First-principles data

At the GGA-PBEsol level, the band of the antisymmetric N-C stretch of CH3 bonded to N (mixed with the rock of CH3 bonded to N; skeletal bend at HfH bonded to five C, N and O; one mode per cell) at the reacting site after the step O-Hf(C5H5)(NMe2)2* → O-HfH(C5H5)(NMe2)* + MeN=CH2 (earlier: HfCp(NMe2)3 binds at O-H and loses NMe2 as HNMe2) on α-cristobalite SiO2(101) with 4.9 single silanols per nm² (1.6 nm² cell) (remark: such values missed their lab check in r2SCAN+rVV10; the product may have lower forms) shows a ν̃_harm of 1171 cm⁻¹. According to r2SCAN+rVV10, the band of the scissor of GeH2 bonded to Ge and Si (mixed with the scissor of GeH2 bonded to Ge; one mode per cell) at the reacting site after the step Ge2H6(g) → Ge2H5* + H* (at neighbouring atoms of two dimers in one row (bare Si and bare Si)) on clean Si(001)-(2×1) surface (supercell cross-section 2.4 nm²) (remark: the product may have lower forms) has a ν̃_harm of 842 cm⁻¹ and a harmonic frequency with H replaced by D of 600 cm⁻¹. At the r2SCAN+rVV10 level, the band of the antisymmetric Si-N stretch of NH bonded to two Si (one mode per cell) at the reacting site after the step N-H* + SiMe2(NMe2)2 → N-SiMe2(NMe2)* + HNMe2 on β-Si₃N₄(0001) with 6.0 NH₂/nm² and 6.0 NH/nm² (supercell cross-section 1.5 nm²) (remark: such values missed their lab check in r2SCAN+rVV10; the product may have lower forms) shows a ν̃_harm of 986 cm⁻¹. According to rev-vdW-DF2, the band of the bend of OH bonded to two Hf (the 2nd highest in wavenumber of 5 such; 2 modes per cell) at the reacting site after the step O-H* + HfI4 → O-HfI3* + HI on HfO₂(1̄11) (monoclinic, hydroxylated, terminal OH 2.3/nm², bridging OH 2.3/nm²) (supercell cross-section 1.3 nm²) (remark: such values missed their lab check in r2SCAN+rVV10; the product may have lower forms) has an intensity-weighted average harmonic wavenumber of 968 cm⁻¹. According to RPBE at r2SCAN's lattice, a F–F defect pair (Fᵢ–Fᵢ) in 4H-silicon carbide (P6₃mc) (4H polytype, charge 0, C1 symmetry, local vibrational mode: the 2nd highest of 2, in a phonon gap) (remark: its lab check passed, but had no case like this) has a ν_harm of 622 cm⁻¹.